Calculated properties

With r²SCAN, at 300 K with vibrations, we obtain for MnPd2 (Pnma) a r2SCAN volume at 300 K including vibrational effects of 15.04 Å³/atom. With r2SCAN meta-GGA, we obtain for PtY4Te (Pnma) a magnetic moment of 0.00 μB/atom. With r2SCAN meta-GGA, we obtain for Mn3TeO6 (R-3) a mean free path above which phonons carry half of the heat at 300 K (Boltzmann transport, r²SCAN) of 25.0 nm and a relative weight of four-phonon processes in the scattering of heat-conducting phonons at 300 K (r2SCAN Boltzmann transport) of 10.1 %. Calculations on double perovskite MnNiTb2O6 with r²SCAN+U yield a r2SCAN+U BTE phonon MFP at 50% thermal conductivity accumulation at 300 K of 72.8 nm, a Γ_4ph/Γ_total of heat-carrying phonons at 300 K (r2SCAN+U, BTE) of 5.0 % and a proportion of r2SCAN+U κ_lat remaining with grain-boundary scattering in 50 nm grains at 300 K of 48.1 %. Calculations on KNbO2(SeO4)·H2O (P2_1/c) (temperature: 300, mass of: Nb, mass: 50.9) with Boltzmann equation in r²SCAN, with Nb's mass set to 50.9 yield a κ_l,avg (300 K, BTE, r2SCAN, mass of one element modified) of 1.26 W/(m K), a lattice thermal conductivity along the most conductive direction at 300 K (BTE, r2SCAN, atomic mass of one element changed) of 1.33 W/(m K), a lattice thermal conductivity along the least conductive direction at 300 K (BTE, r2SCAN, one element's atomic mass modified) of 1.12 W/(m K), a κ_L,max/κ_L,min at 300 K (r²SCAN, BTE, mass of one element modified) of 1.19, a mean phonon thermal conductivity of the isotopically pure crystal at 300 K from the Boltzmann transport equation in r2SCAN, with the mass of one element altered of 1.26 W/(m K) and an average phonon linewidth-to-frequency ratio at 300 K from the r2SCAN Boltzmann transport equation with the mass of one element modified of 5.40 %. With r2SCAN meta-GGA, we obtain for IrRu3Nd2B4 (P-4m2) a bulk modulus of 126 GPa. With r2SCAN meta-GGA, we obtain for C14 Laves phase Re2Sc an enthalpy of formation of -0.38 eV atom⁻¹. With G0W0 from r²SCAN (with r²SCAN's spin-orbit coupling added), we obtain for ZnNa2GeSe4 (I-4) a minimum vertical band gap from one-shot GW with spin-orbit coupling of 3.21 eV and a calculated offset of the smallest direct gap above the band gap in G0W0 with SOC of 0.00 eV.